Calculated properties

When GaNiO6Sc2 [R3] is calculated with CHGNet 0.3.0 (machine-learned potential), the frequency of the lowest Γ-point optical mode (negative values denote imaginary frequencies) is 128.0 cm-1. When AgAs2Au2FrK2 [C2/m] is calculated with r2SCAN0, the strong-absorption edge at α = 10 × 10⁴ cm⁻¹ is 2.895 eV, the optical reflectance for 589 nm light is 24.05 %, the real part of the complex refractive index at 589 nm is 2.925, the Im(ñ) at 589 nm is 0.002, the real part of the complex refractive index at 193 nm is 1.253 and the Im(ñ) at 193 nm is 1.621. We ran MS2 on AlAuB4 [P6/mmm] (at 3 GPa) and found that its electronic DOS in a window of about ±0.2 eV centered on the Fermi energy is 0.121 states/eV per atom. When Ba3Sc2Cu2O5S2 [I4/mmm] (+0.5% biaxial strain in the (110) plane) is calculated with DFT (PBEsol), the cell volume per atom is 16.3 Å^3/atom. When HgPb3Te4 [R-3m] is calculated with GW (G0W0 from r2SCAN), the calculated min. direct gap is 0.989 eV. We ran AM05 on NiGaPb2O6 [R3] and found that its electronic DOS in a window of about ±0.2 eV centered on the Fermi energy is 0.328 states/eV per atom, its electron spin polarization in an energy window around E_F is 6.29 % and its largest single-site spin moment (m_max) is 1.511 Bohr magnetons. When Au2PdSn4 [R-3m] is calculated with DFT (PBEsol), the c33 is 128.1 GPa, the c44 is 17.91 GPa, the Hill-averaged Poisson ratio is 0.400, the polycrystalline longitudinal elastic wave velocity v_l is 3.340 km/s, the S-wave velocity of the polycrystalline material is 1.363 km/s and the Θ_D (elastic) is 162.5 K. We ran LDA (VWN) on ordered NbS0.5Se0.5Te [P3m1] and found that its calculated band gap E_g is 0.00 eV.